Simulation summary

antimony-tellurium-selenium glass (60 at.% Sb, 20 at.% Te and 20 at.% Se) by r2SCAN with HSE06's shift (remark: a learned potential made the glass; this method failed a lab check: Tauc gap, between like materials) => calculated band gap energy by the Tauc method 0.486 eV
Al0.44Hf0.37Mg0.19O1.59 glass by r2SCAN with HSE06's shift (remark: a learned potential made the glass) => calculated band gap energy by the Tauc method 5.740 eV, n(633 nm) 1.867
Te0.75Ge0.15Se0.1 glass by r2SCAN with HSE06's shift (remark: a learned potential made the glass; this method failed a lab check: Tauc gap, between like materials) => calculated band gap energy by the Tauc method 0.567 eV
Al0.57Si0.25Mg0.18O1.54 glass by r2SCAN with HSE06's shift (remark: a learned potential made the glass) => calculated band gap energy by the Tauc method 5.745 eV, n(633 nm) 1.620
amorphous Si72Y28 oxynitride with 67% N by r2SCAN with HSE06's shift (remark: a learned potential made the glass) => calculated band gap energy by the Tauc method 4.320 eV, n(633 nm) 2.007
Si0.67Y0.33O1.83 glass by r2SCAN with HSE06's shift (remark: a learned potential made the glass) => calculated band gap energy by the Tauc method 6.475 eV, n(633 nm) 1.663
Sb0.31Ge0.28Te0.26Se0.15 glass by r2SCAN with HSE06's shift (remark: a learned potential made the glass; this method failed a lab check: Tauc gap, between like materials) => calculated band gap energy by the Tauc method 0.402 eV
strontium boron silicon oxynitride glass (Sr0.36B0.35Si0.29O1.358N0.071) by r2SCAN with HSE06's shift (remark: a learned potential made the glass) => calculated band gap energy by the Tauc method 5.933 eV, n(633 nm) 1.628
Si0.54Ge0.22Ti0.16B0.08O1.96 glass by r2SCAN with HSE06's shift (remark: a learned potential made the glass) => calculated band gap energy by the Tauc method 4.807 eV, n(633 nm) 1.598
Ti0.68Ta0.32O2.16 glass by r2SCAN with HSE06's shift (remark: a learned potential made the glass) => calculated band gap energy by the Tauc method 4.073 eV, n(633 nm) 2.337
Al0.73Nb0.27O1.77 glass by r2SCAN with HSE06's shift (remark: a learned potential made the glass) => calculated band gap energy by the Tauc method 4.437 eV, n(633 nm) 1.878
Te0.57Ge0.43 glass by r2SCAN with HSE06's shift (remark: a learned potential made the glass; this method failed a lab check: Tauc gap, between like materials) => calculated band gap energy by the Tauc method 0.378 eV
amorphous Si62Mg38 oxide by r2SCAN with HSE06's shift (remark: a learned potential made the glass) => calculated band gap energy by the Tauc method 6.208 eV, n(633 nm) 1.540
Ta0.64Ge0.36O2.32 glass by r2SCAN with HSE06's shift (remark: a learned potential made the glass) => calculated band gap energy by the Tauc method 4.953 eV, n(633 nm) 1.960
calcium silicon oxynitride glass (Ca0.5Si0.5O0.629N0.581) by r2SCAN with HSE06's shift (remark: a learned potential made the glass) => calculated band gap energy by the Tauc method 4.546 eV, n(633 nm) 1.879
Al0.69Hf0.25Si0.06O1.66 glass by r2SCAN with HSE06's shift (remark: a learned potential made the glass) => calculated band gap energy by the Tauc method 5.936 eV, n(633 nm) 1.790